NbPt6V3Te3Se9S8 (P3) / DFT-r2SCAN / density 6.63 g/cm³ / energy above competing phases 35 meV/atom / cohesive energy 4.26 eV/atom / states at Fermi level 0.10 per eV per atom
CuPt-type GaInAs₂ / r2SCAN+rVV10 / density 5.49 g/cm³ / energy above competing phases 34 meV/atom / cohesive energy 3.32 eV/atom
LiGaS₂ (lithium thiogallate) (P-4m2) / r2SCAN+rVV10 / density 3.00 g/cm³ / energy above competing phases 18 meV/atom / cohesive energy 3.87 eV/atom [experimental value: LiGaS2 (Pna21): density = 2.94 g/cm³ (calculated X-ray density)]
La₁₆PtIr₁₅O₄₈ (lanthanum platinum iridium oxide) (P-1) / DFT-r2SCAN / density 9.86 g/cm³ / energy above competing phases 87 meV/atom / cohesive energy 6.12 eV/atom
NaInGeSe4 (P1) / r2SCAN+rVV10 / density 4.32 g/cm³ / energy above competing phases 20 meV/atom / cohesive energy 3.35 eV/atom
La10Os7Ir3Si10 (Pmm2) / DFT-r2SCAN / density 9.17 g/cm³ / energy above competing phases 10 meV/atom / cohesive energy 6.29 eV/atom / states at Fermi level 0.58 per eV per atom
Zn₂La₅KGe₂O₆ (P-3m1) / DFT-r2SCAN / density 5.88 g/cm³ / cohesive energy 5.41 eV/atom / states at Fermi level 0.215 per eV per atom
intermetallic Sc₃Ni (Cmcm) / DFT-r2SCAN / density 3.89 g/cm³ / energy above competing phases 15 meV/atom / cohesive energy 4.43 eV/atom / states at Fermi level 0.93 per eV per atom
La₄Cu₂Te₃ (lanthanum copper telluride) (Cmc2₁) / DFT-r2SCAN / density 6.57 g/cm³ / energy above competing phases 15 meV/atom / cohesive energy 4.64 eV/atom / states at Fermi level 0.55 per eV per atom
Na₂TeO₃ (sodium tellurite) (P-3), spin polarisation off / DFT-r2SCAN / density 4.05 g/cm³ / cohesive energy 3.74 eV/atom
GdLa₁₇O₂₄Cl₆ (P1) / DFT-r2SCAN / density 5.16 g/cm³ / energy above competing phases 52 meV/atom / cohesive energy 6.63 eV/atom
La2Si (Pnma) / DFT-r2SCAN / density 5.59 g/cm³ / energy above competing phases 13 meV/atom / cohesive energy 4.77 eV/atom / states at Fermi level 0.53 per eV per atom
Lu2CdSe4 (Pnma) / r2SCAN+rVV10 / density 6.92 g/cm³ / energy above competing phases 35 meV/atom / cohesive energy 4.72 eV/atom [experimental value: Lu2CdSe4 (spinel, Fd-3m): density = 6.7 g/cm³]
LaNb₃O₉ (lanthanum niobium oxide) (P2₁2₁2₁) / DFT-r2SCAN / density 5.88 g/cm³ / energy above competing phases -1 meV/atom / cohesive energy 6.89 eV/atom
AgMg₂GaTe₄ (silver magnesium gallium telluride) (I-42m) / r2SCAN+rVV10 / density 4.81 g/cm³ / energy above competing phases 15 meV/atom / cohesive energy 3.13 eV/atom
SeS (selenium monosulfide) (R-3) / DFT-r2SCAN / density 3.17 g/cm³ / energy above competing phases 38 meV/atom / cohesive energy 2.70 eV/atom [experimental value: SeS (phase not stated): density = 3.056 g/cm³ (273 K)]
Y₂Zr₆N₉ (yttrium zirconium nitride) (P-31m) / DFT-r2SCAN / density 6.25 g/cm³ / energy above competing phases 48 meV/atom / cohesive energy 6.91 eV/atom / states at Fermi level 0.23 per eV per atom
Ge3Si5 (P-3m1) / r2SCAN+rVV10 / density 3.55 g/cm³ / energy above competing phases 25 meV/atom / cohesive energy 4.51 eV/atom
MnCoC (manganese cobalt carbide) (P2₁/c) / DFT-r2SCAN / density 7.13 g/cm³ / energy above competing phases 199 meV/atom / cohesive energy 5.12 eV/atom / states at Fermi level 0.54 per eV per atom
W₆Nb₄Ta₁₄GeS₃ (P4mm) / DFT-PBEsol / density 14.83 g/cm³ / energy above competing phases 39 meV/atom / states at Fermi level 0.65 per eV per atom
LuAlO₃ (LuAP) (P6₃/mmc) / DFT-r2SCAN / density 7.35 g/cm³ / energy above competing phases 83 meV/atom / cohesive energy 6.82 eV/atom [experimental value: LuAlO3 (perovskite, Pnma): density = 8.34 g/cm³ (single crystal)]
Ca₂AgN (calcium silver nitride) (R-3m) / DFT-r2SCAN / density 4.06 g/cm³ / energy above competing phases 56 meV/atom / cohesive energy 3.61 eV/atom / states at Fermi level 0.05 per eV per atom
Mo₈Be₂Li₅Si₁₂B₂N₃₂ (C2/m) / r2SCAN+rVV10 / density 4.68 g/cm³ / cohesive energy 5.84 eV/atom / states at Fermi level 0.039 per eV per atom
Y-124 (Y-124) / DFT-r2SCAN / density 6.15 g/cm³ / energy above competing phases -10 meV/atom / cohesive energy 5.00 eV/atom / states at Fermi level 0.16 per eV per atom [experimental value: density = 6.1 g/cm³]